DFT results

At the HSE06 with spin-orbit coupling level, Sr₃Hg₁₂TeS₁₄ (No. 5) shows an Eg^dir − Eg (HSE06+SOC) of 0.00 eV.